DFT results

With r2SCAN on HSE06 geometries, we obtain for the point defect O_i in o-hafnium dioxide (Pca21, no. 29) (charge +1, spin 1/2, about C1 symmetry, nucleus: O with 1 O at 1.32 Å and 2 Hf at 2.14 to 2.19 Å, part of the defect and with the most spin) (remark: this charge is never the stable one; the electron may be partly the host's own; in a test radical the isotropic part was over 25% off the all-electron value) a ¹⁷O hyperfine coupling (Axx + Ayy + Azz)/3 of -60.8 MHz and an axial component of the ¹⁷O hyperfine tensor, (A∥ − A_iso)/2 of -80.6 MHz.

Calculations on an O atom (bonded to 1 In and 2 Ga; 2.95 Å from the defect) at an O vacancy holding one H (charge +1; as H on metal; the missing O was bonded to 1 In, 1 Ga and 1 Zn; nearest metals Ga at 1.6 Å, Zn at 2.1 Å, In at 2.5 Å, Zn at 3.0 Å and In at 3.6 Å) in low-density amorphous InGaZnO4 (5.24 g/cm³) with r2SCAN (remark: such values missed their lab check; a learned potential made the glass) yield an electric quadrupole coupling constant C_Q of the O-17 nucleus of 6.02 MHz and a η (EFG) of 0.32.

Calculations on *CH2CCCCH2 → *CH2CCCCH + *H on the Co/Si-terminated CoSi2(110) facet with harmonic transition-state theory on RPBE//rev-vdW-DF2 yield a log₁₀ of the forward rate constant kf (s⁻¹) at 200 °C of 5.9, a log₁₀ of the forward rate constant kf (s⁻¹) at 300 °C of 7.1, a log₁₀ of the forward rate constant kf (s⁻¹) at 400 °C of 8.0, a log10 kb (s⁻¹ per site, unit coverages) at 300 °C of 9.1 and a log10 of the reactive sticking probability at 300 °C of 0.0.

Calculations on a shorted capacitor of tetragonal (P4mm) BaTiO3 (001) between RuO2-ended SrRuO3(001) electrodes (17 cation planes thick, ending in BaO, at -1% biaxial strain, cubic perovskite SrRuO3 strained to fit the film, abrupt single-domain model) with r2SCAN+rVV10 (remark: not checked against measurements; a band edge is near the Fermi level in r2SCAN+rVV10, so carriers may spill into the film) yield an out-of-plane polarization ratio P_mid-film/P_bulk of 71 %.

With HSE06, we obtain for the point defect As_O in monoclinic gallia (4-coordinate O site, mean O–Ga bond length 2.01 Å, spin-only moments 0 μB (charge +5) and 1 μB (charge +4)) (remark: it has rearranged away from the named sites; the same atoms are lower as another defect; one charge is never the lowest (negative U); an unsure charge correction; the host also self-traps holes; such energies were too low in their lab check) a classical (Franck-Condon) emission energy for radiative hole capture at charge +4 of 0.47 eV.

Calculations on a nearest-neighbor N_O–Sn_Si pair in α-quartz silicon dioxide (P3221, no. 154) (spin-1/2 center with charge 0 and roughly C1 symmetry) with r2SCAN on HSE06 geometries yield a total net spin on nitrogen atoms of 0.90 electrons, a total net spin on oxygen atoms of 0.09 electrons, a total net spin on silicon atoms of 0.00 electrons and a total net spin on tin atoms of 0.00 electrons.

Calculations on a nearest-neighbor H_i–H_i pair in zinc-blende SiGe (F-43m, no. 216) (an ordered alloy, charge 0, atom: Si with 4 Ge at 2.39 to 2.43 Å, 2.2 Å from the defect) with r2SCAN yield a Si Bader charge q (ground state) of 0.33 e and a shift in the QTAIM atomic charge of Si from its value in the defect-free crystal of -0.02 e.

Calculations on an O atom (bonded to C and Hf, and to Cu of the surface; one of 2 alike) of intact adsorbed Hf(OMe)4 on adsorbate-free Cu (111) facet (adsorbed at a surface density of 1.14 × 10¹⁴ per cm²) with PBEsol ΔSCF on r2SCAN+rVV10 geometries (remark: not checked against measurements) yield a core-level O 1s binding-energy shift (relative to O bonded to C and Hf in gaseous Hf(OMe)4, after adding the adsorbate-free surface's work function) of -0.90 eV.

Calculations on the dissociation of adsorbed MoCl4 into adsorbed MoCl3 and Cl on Mo(111) with RPBE//rev-vdW-DF2 (remark: this method puts whole depositions too far uphill) yield a surface reaction energy ΔE, each adsorbate in its own cell of -2.28 eV.

With r2SCAN+rVV10, we obtain for SiH4 adsorbed on Ru(0001), with a quarter layer of O in hcp hollows (2×2) (coverage 0.99 per nm², reacted: split into SiH2 (on Ru) and 2 × H (on Ru), 2 Si-H bonds opened) a total Bader charge of the atoms originally in the adsorbate of 0.23 e and a ΔWF on adsorption of -0.28 eV.

With rev-vdW-DF2, we obtain for Ta(HBr)(NH2)Br* dissociation into Ta(NH2)Br* + HBr* on the nitrogen-terminated (10-11) surface of ε-TaN (remark: this method puts whole depositions too far uphill) a surface reaction energy ΔE, each adsorbate in its own cell of -0.45 eV.

Calculations on the gas-phase reaction HfCp2(NEt2)2 → HfCp2(NEt2) + NEt2 with PBE0-D3(BJ) (remark: not checked against measurements) yield a bond dissociation energy at 298 K (as an enthalpy) of 283.5 kJ/mol and a reaction entropy at 298 K and 1 bar of 217 J/(mol K).

Calculations on an O atom (bonded to 3 Zn; 3.59 Å from the defect) at interstitial H (charge -1; as a hydroxyl; nearest metals Zn at 2.4 Å, Zn at 2.4 Å, Zn at 2.6 Å, Zn at 2.6 Å and Zn at 3.3 Å) in amorphous ternary oxide containing gallium and zinc in a mole ratio of 1 to 5 with HSE06 on r2SCAN geometries (remark: such values missed their lab check; a learned potential made the glass; it may ionize in a larger cell; metals trap two of the electrons, and in HSE06 such forms are almost never as stable as charge +1; includes a lasting rearrangement of the glass) yield an electric quadrupole coupling constant C_Q of the O-17 nucleus of 3.19 MHz.

Calculations on ZrO2 in the tetragonal P42/nmc structure with Cr replacing 6.25% of the cations, charge-balanced by vacancies on 1.56% of the O sites (fully relaxed Zr30Cr2O63 supercell, one special quasi-random structure) with r2SCAN+rVV10 yield an average Born effective charge of Cr of 3.35 e, an average Born effective charge of Zr of 5.41 e and an average Born effective charge of O of -2.68 e.

Calculations on the gas-phase reaction Ru(CO)4(PEt3) → Ru(CO)4 + PEt3 with a collision-limit estimate on PBE0-D3(BJ) (remark: not checked against measurements) yield a log10 of an upper bound on the high-pressure rate constant in s⁻¹ at 200 °C of -3.2, a log10 of an upper bound on the high-pressure rate constant in s⁻¹ at 300 °C of 0.9 and a log10 of an upper bound on the high-pressure rate constant in s⁻¹ at 400 °C of 3.7.

Calculations on *AlH3I → *AlH2I + *H on the Al/Sc-terminated Al3Sc(111) facet with rev-vdW-DF2 (remark: the saddle has no imaginary mode on a rigid slab) yield a transition-state Al–H bond length for the bond being broken of 2.23 Å, a net charge on the adsorbate at the saddle point (Bader partitioning) of -1.98 e and a ZPE correction to the forward barrier of -0.01 eV.